Simulation summary

| Compound | Space group | Method | Distance to the next valence band of its spin [eV] |
|---|---|---|---|
| FeScO3 | P63/mmc | r2SCAN+U | 0.00 |